{"formula": "CdSn3O4", "sg": "#11", "case": "neutral Sn-on-Cd antisite defect, pure-element reservoirs, 32-atom supercell", "xc": "MACE-MPA-0 (machine-learned potential)", "remark": "doubtful: it includes the strain energy of another functional's geometry", "formation energy [eV]": -1.2}